DFT results

Q: What does PBEsol ΔSCF on r2SCAN+rVV10 geometries give for a C atom (bonded to 2 H, C and Zn; one of 2 alike) of intact adsorbed ZnEt2 on NH$_{2}$- and NH-covered beta-phase Si$_{3}$N$_{4}$(10$\bar{1}$0) (4.5 and 4.5 per nm², respectively) (adsorbed at a surface density of 0.76 × 10¹⁴ per cm²) (remark: not checked against measurements)?
A: The ΔE$_{B}$(C 1s) vs. C bonded to 2 H, C and Zn in the free ZnEt2 molecule is -1.83 eV.

Task: estimate the RPBE ΔSCF on r2SCAN+rVV10 geometries result for a C atom (bonded to H and 2 C, and to Ta of the surface; C-C 1.36 to 1.47 Å, C-surface Ta 2.85 Å; one of 2 alike) of intact adsorbed MgCp2 on structurally distorted (100)-oriented cubic TaN with a bare surface (adsorbed at a surface density of 0.65 × 10¹⁴ per cm²) (remark: not checked against measurements; the thin slab distorts; the surface is metastable, as it has a lower form; partly dissociated, with a bond stretched by over 18%; the slab is probably too thin, so it may be 0.4 eV off).
Answer: core-level C 1s binding-energy shift (relative to C bonded to H, 2 C and Mg in gaseous MgCp2, after adding the adsorbate-free surface's work function) -2.21 eV

Task: estimate the PBEsol ΔSCF on r2SCAN geometries result for the scandium-boron pair (Sc$_{\mathrm{Si}}$–B$_{\mathrm{Si}}$) in 4H-carborundum (4H polytype, charge 0, on the Si site with 4 C at 1.88 to 1.89 Å, atom: C with 1 B at 1.61 Å, 1 C at 1.84 Å, 2 Si at 1.99 to 2.00 Å and 1 Sc at 2.34 Å, 1.6 Å from the defect) (remark: such values missed their lab check).
Answer: C 1s BE shift referenced to the same crystallographic site in the pristine host 1.22 eV and C 1s core-level binding energy shift relative to the average over C sites in the perfect crystal 1.20 eV

Q: What does PBEsol ΔSCF on r2SCAN+rVV10 geometries give for a C atom (in C6H14N; bonded to H, N and 2 C; one of 2 alike) of the adsorbed product of the step SiH3(NiPr2) → SiH3* + NiPr2* on pristine copper (111) substrate (adsorbed at a surface density of 1.14 × 10¹⁴ per cm²) (remark: not checked against measurements; the product may have lower forms)?
A: The core-level C 1s binding-energy shift (relative to C bonded to H, N and 2 C in gaseous SiH3(NiPr2), after adding the adsorbate-free surface's work function) is -1.40 eV.

Task: estimate the PBEsol ΔSCF on r2SCAN+rVV10 geometries result for a C atom (in C4H10AlO; bonded to 3 H and C; one of 2 alike) of the adsorbed product of the step O-H* + AlMe2(OiPr) → O-AlMe(OiPr)* + CH4 on hydroxylated (0001) surface of wurtzite ZnO with 5.6 bridging OH groups per nm² (adsorbed at a surface density of 0.92 × 10¹⁴ per cm²) (remark: not checked against measurements; the slab has an unscreened polarization field; the product may have lower forms).
Answer: C 1s binding energy shift relative to C bonded to 3 H and C in gas-phase AlMe2(OiPr) -2.03 eV

Task: estimate the HSE06 ΔSCF on r2SCAN+rVV10 geometries result for a C atom (in a molecule with no bond to the surface; bonded to 3 C and Ru; one of 2 alike) of intact adsorbed Ru(EtCp)2 on amorphous HfO$_{2}$ surface with OH at an areal density of 6.7 nm⁻² (adsorbed at a surface density of 0.84 × 10¹⁴ per cm²) (remark: not checked against measurements; one small patch, and a learned potential made the glass).
Answer: core-level C 1s binding-energy shift (relative to C bonded to 3 C and Ru in gaseous Ru(EtCp)2) -0.67 eV

Task: estimate the HSE06 ΔSCF result for a C atom (bonded to 1 C at 1.69 Å and 3 Si at 1.91 to 1.96 Å; bonded to the added C; 6.4 Å into the 4H-SiC from the interface at the Si face (0001) of 4H-SiC) at C on Si's site (charge 0; 5.8 Å into the 4H-SiC from the interface at the Si face (0001) of 4H-SiC) in a stack of SiO$_{2}$/4H-SiC stack with (0001) and (000-1) interfaces (remark: atoms' shifts narrowly missed their lab check; one small model of the interface).
Answer: C 1s binding energy shift with respect to the same atom without the defect 0.65 eV

Task: estimate the HSE06 ΔSCF on r2SCAN+rVV10 geometries result for a C atom (bonded to H, 2 C and Ru; one of 7 alike) of intact adsorbed Ru(EtCp)2 on clean AlN(10$\bar{1}$0) surface (adsorbed at a surface density of 0.59 × 10¹⁴ per cm²) (remark: not checked against measurements; partly dissociated, with a bond stretched by over 18%).
Answer: core-level C 1s binding-energy shift (relative to C bonded to H, 2 C and Ru in gaseous Ru(EtCp)2, a mean over 7 such atoms) -0.50 eV

Task: estimate the r2SCAN ΔSCF on r2SCAN+rVV10 geometries result for a C atom (in C6H5CoO; bonded to O and Co, and to Pd of the surface) of the adsorbed product of the step CoCp(CO)2 → Co(C5H5)(CO)* + CO* on pristine palladium (111) substrate (adsorbed at a surface density of 0.95 × 10¹⁴ per cm²) (remark: not checked against measurements; may be in another magnetic state; the product may have lower forms).
Answer: C 1s CLS (ref. C bonded to O and Co in gaseous Co(C5H5)(CO)2, work function of the adsorbate-free surface added) -1.91 eV, initial-state part of the C 1s shift (relative to C bonded to O and Co in gaseous CoCp(CO)2, after adding the adsorbate-free surface's work function) 0.95 eV and final-state (screening) part of the C 1s shift (relative to C bonded to O and Co in gaseous CoCp(CO)2, after adding the adsorbate-free surface's work function) -2.86 eV

Task: estimate the HSE06 ΔSCF on r2SCAN+rVV10 geometries result for a C atom (in C7H6O; bonded to 3 C) of reacted benzaldehyde (turned into C8H9O (with CH3 from the slab, on Si)) on amorphous SiO$_{2}$ terminated with 2.1 OSiMe3 and 2.1 OH per nm² (adsorbed at a surface density of 0.69 × 10¹⁴ per cm²) (remark: not checked against measurements; one small patch, and a learned potential made the glass; the surface is metastable, as it has a lower form; other products may be lower).
Answer: core-level C 1s binding-energy shift (relative to C bonded to 3 C in gaseous benzaldehyde) -1.40 eV

Q: What does RPBE ΔSCF on r2SCAN+rVV10 geometries give for a C atom (bonded to H and 2 C, and to 2 Mo of the surface; C-C 1.52 Å, C-surface Mo 2.36 to 2.41 Å) of intact adsorbed CoCp2 on pristine molybdenum (110) substrate (adsorbed at a surface density of 0.89 × 10¹⁴ per cm²) (remark: not checked against measurements; partly dissociated, with a bond stretched by over 18%)?
A: The C 1s BE shift from C with 4 bonded H neighbors in CH$_{4}$ vapor (WF of the adsorbate-free surface added) is -1.94 eV.

Q: What does PBEsol ΔSCF on r2SCAN+rVV10 geometries give for a C atom (in C13H17HfO; bonded to 3 H and O) of reacted Hf(MeCp)2Me(OMe) (split into C13H17ClHfO (with Cl from the slab, with no bond to the surface) and CH3 (on Si)) on Cl–Si(100)(2×1) with one Si–Cl bond per dimer atom (adsorbed at a surface density of 0.42 × 10¹⁴ per cm²) (remark: not checked against measurements; other products may be lower)?
A: The core-level C 1s binding-energy shift (relative to C bonded to 3 H and O in gaseous Hf(MeCp)2Me(OMe)) is -0.49 eV.

Q: What does r2SCAN ΔSCF on r2SCAN+rVV10 geometries give for a C atom (in C2H5Zn; bonded to 3 H and C) of reacted ZnEt2 (split into C2H5Zn (on Ru) and C2H5 (on Ru)) on (2×2)-O/Ru(0001) (0.25 ML, hcp hollow) (adsorbed at a surface density of 0.57 × 10¹⁴ per cm²) (remark: not checked against measurements; other products may be lower)?
A: The C 1s CLS (reference: C bonded to 3 H and C in gas-phase Et2Zn, work function φ of the adsorbate-free surface added) is -1.15 eV, the initial-state part of the C 1s shift (relative to C bonded to 3 H and C in gaseous ZnEt2, after adding the adsorbate-free surface's work function) is 0.62 eV and the final-state (screening) part of the C 1s shift (relative to C bonded to 3 H and C in gaseous ZnEt2, after adding the adsorbate-free surface's work function) is -1.77 eV.

Q: What does r2SCAN ΔSCF on r2SCAN+rVV10 geometries give for a C atom (in C5HF6O2; bonded to O and 2 C) of reacted hexafluoroacetylacetone (enol) (split into C5HF6O2 (on Ga and N) and H (on N)) on clean GaN(10$\bar{1}$0) surface (adsorbed at a surface density of 1.01 × 10¹⁴ per cm²) (remark: not checked against measurements; other products may be lower)?
A: The C 1s core-level shift vs. gas-phase hexafluoroacetylacetone (reference C bonded to O and 2 C, 1.31, 1.36 and 1.52 Å from its non-H neighbours) is -2.56 eV, the initial-state part of the C 1s shift (relative to C bonded to O and 2 C in gaseous Hhfac, 1.31, 1.36 and 1.52 Å from its heavy neighbours) is -1.20 eV and the final-state (screening) part of the C 1s shift (relative to C bonded to O and 2 C in gaseous Hhfac, 1.31, 1.36 and 1.52 Å from its heavy neighbours) is -1.36 eV.

Q: What does RPBE ΔSCF on r2SCAN+rVV10 geometries give for a C atom (in CO; bonded to O, and to Co of the surface) of the adsorbed product of the step CCTBA → CO* + C11H10Co2O5* (CCTBA dissociates at its Co-C bond) on pristine cobalt (0001) substrate (adsorbed at a surface density of 1.19 × 10¹⁴ per cm²) (remark: not checked against measurements; the product may have lower forms)?
A: The core-level C 1s binding-energy shift (relative to C bonded to O and Co in gaseous CCTBA, a mean over 6 such atoms, after adding the adsorbate-free surface's work function) is -2.56 eV.

Task: estimate the HSE06 ΔSCF on r2SCAN+rVV10 geometries result for a C atom (in C4H10Al; bonded to 2 H, C and Al; one of 2 alike) of the adsorbed product of the step O-H* + AlEt3 → O-AlEt2* + C2H6 on ZrO$_{2}$(001) (monoclinic, hydroxylated, bridging OH at 7.5 nm⁻²) (adsorbed at a surface density of 0.93 × 10¹⁴ per cm²) (remark: not checked against measurements; the product may have lower forms).
Answer: ΔBE(C 1s) vs. C bonded to 2 H, C and Al in AlEt3(g) -1.35 eV

Task: estimate the RPBE ΔSCF on r2SCAN+rVV10 geometries result for a C atom (in CH2O; bonded to 2 H and O, and to 2 Ta of the surface) of the adsorbed product of the step OMe* → H2C=O* + H* (earlier: OMe is adsorbed alone) on pristine tantalum (110) substrate (adsorbed at a surface density of 0.81 × 10¹⁴ per cm²) (remark: not checked against measurements; the product may have lower forms).
Answer: core-level C 1s binding-energy shift (relative to C bonded to 3 H and O in gaseous MeOH, after adding the adsorbate-free surface's work function) -2.50 eV

Q: What does HSE06 ΔSCF on r2SCAN+rVV10 geometries give for a C atom (in C2H6N; bonded to 3 H and N; one of 2 alike) of reacted Sn(NMe2)4 (split into C6H18N3Sn (on In) and C2H6N (on P)) on bare InP(110) (coverage 0.68 per nm²) (remark: not checked against measurements; other products may be lower)?
A: The C 1s BE shift vs. C bonded to 3 H and N in Sn(NMe2)4(g) is -0.53 eV.

Task: estimate the PBEsol ΔSCF on r2SCAN+rVV10 geometries result for a C atom (bonded to 3 H and N, and to W of the surface) of intact adsorbed Ta(NMe2)5 on pristine tungsten (110) substrate (adsorbed at a surface density of 0.88 × 10¹⁴ per cm²) (remark: not checked against measurements; partly dissociated, with a bond stretched by over 18%; at best metastable, as a reacted form is lower).
Answer: C 1s binding energy plus the adsorbate-free surface's work function, minus the 1s binding energy of C bonded to 3 H and N in gas-phase Ta(NMe2)5 -0.44 eV

Q: What does r2SCAN ΔSCF on r2SCAN+rVV10 geometries give for a C atom (bonded to H and 2 C, and to Ir of the surface; one of 3 alike) of intact adsorbed HfCp(NMe2)3 on bare Ir(111) (coverage 0.98 per nm²) (remark: not checked against measurements; partly dissociated, with a bond stretched by over 18%)?
A: The core-level C 1s binding-energy shift (relative to C bonded to H, 2 C and Hf in gaseous HfCp(NMe2)3, after adding the adsorbate-free surface's work function) is -0.75 eV, the initial-state part of the C 1s shift (relative to C bonded to H, 2 C and Hf in gaseous HfCp(NMe2)3, after adding the adsorbate-free surface's work function) is 1.79 eV and the final-state (screening) part of the C 1s shift (relative to C bonded to H, 2 C and Hf in gaseous HfCp(NMe2)3, after adding the adsorbate-free surface's work function) is -2.54 eV.

Q: What does HSE06 ΔSCF on r2SCAN+rVV10 geometries give for a C atom (bonded to H, 2 C and Hf; one of 5 alike) of intact adsorbed HfCp(NMe2)3 on clean Ge(100)-p(2×2) surface with asymmetric dimers (adsorbed at a surface density of 0.78 × 10¹⁴ per cm²) (remark: not checked against measurements; partly dissociated, with a bond stretched by over 18%; less sure, as electrons probably drifted into a level that the hole pulls down)?
A: The carbon 1s core-electron binding energy shift (ΔCEBE) relative to C bonded to H, 2 C and Hf in tris(dimethylamino)cyclopentadienyl hafnium vapor is 0.18 eV.

Task: estimate the r2SCAN ΔSCF on r2SCAN+rVV10 geometries result for a C atom (in C5HF6O2; bonded to O and 2 C; one of 2 alike) of reacted hexafluoroacetylacetone (enol) (split into C5HF6O2 (on Sn) and H (on O)) on pristine (110) facet of rutile-type SnO$_{2}$ (adsorbed at a surface density of 0.78 × 10¹⁴ per cm²) (remark: not checked against measurements; other products may be lower; less sure, as electrons probably drifted into a level that the hole pulls down).
Answer: core-level C 1s binding-energy shift (relative to C bonded to O and 2 C in gaseous Hhfac, a mean over 2 such atoms) -1.02 eV and final-state (screening) part of the C 1s shift (relative to C bonded to O and 2 C in gaseous Hhfac, a mean over 2 such atoms) -1.68 eV

Q: What does HSE06 ΔSCF on r2SCAN geometries give for the titanium-carbon pair (Ti$_{\mathrm{Ga}}$–C$_{\mathrm{O}}$) in β-gallium sesquioxide (space group C2/m) (charge +1, on the O site with 3 Ga at 1.84 to 1.94 Å and the Ga site with 6 O at 1.94 to 2.07 Å, atom: C with 1 O at 1.56 Å, 2 Ga at 1.96 to 1.97 Å and 1 Ti at 2.04 Å, part of the defect) (remark: such values missed their lab check)?
A: The C 1s core-level binding energy shift relative to interstitial C in charge state +4 is -8.44 eV.

Task: estimate the r2SCAN ΔSCF on r2SCAN+rVV10 geometries result for a C atom (in CH3In; bonded to 3 H and In) of reacted InMe3 (split into CH3In (on Ge and Si), CH3 (on Ge) and CH3 (on Si)) on clean p(2×2)-reconstructed Si$_{0.5}$Ge$_{0.5}$(100) surface with asymmetric dimers (adsorbed at a surface density of 0.82 × 10¹⁴ per cm²) (remark: not checked against measurements; one random arrangement of the alloy; other products may be lower).
Answer: C 1s core-level shift (CLS) referenced to C with 3 H and one In as bonded neighbors in the free TMIn molecule -0.87 eV, initial state contribution to the C 1s XPS shift relative to C bonded to 3 H and In in InMe3 vapour 1.17 eV and ΔE$_{FS}$(C 1s) relative to C bonded to 3 H and In in gaseous InMe3 -2.04 eV